Calculated properties

Q: What does r2SCAN give for calcite-type AlBO₃?
A: The crystal density is 3.60 g cm⁻³, the E_hull (compound itself excluded from the hull) is 2 meV atom⁻¹ and the E_coh is 6.62 eV atom⁻¹.

Task: estimate the DD-r2SCANH with spin-orbit coupling result for Y3ScO6 (R-3).
Answer: DD-r²SCANH direct–fundamental gap difference E_g,dir − E_g 0.00 eV

Q: What does r2SCAN+rVV10 give for Pm-3n Nb3Sn(110) on Im-3m W(110)?
A: The W_sep is 5.24 J/m2, the shortest interatomic distance across the interface is 2.56 Å and the contact potential V_c is -1.36 eV.

Task: estimate the a dielectric-dependent hybrid+SOC result for β-AlIn0.25Ga0.75O3/β-Al0.25In0.5Ga1.25O3 on β-Al0.5In0.5GaO3(010) (remark: this method failed a lab check: barrier for holes).
Answer: valence band offset E_v(first layer) − E_v(second layer) -0.167 eV